Calculated properties

At the DFT (PBEsol) level, Zr6MnCo12ZnAl6 (R-3, rhombohedral) shows an E_f of -0.44 eV per atom.
According to HSE06 hybrid DFT, lanthanum gallium garnet (C2, monoclinic) has an E_f of -2.55 eV per atom.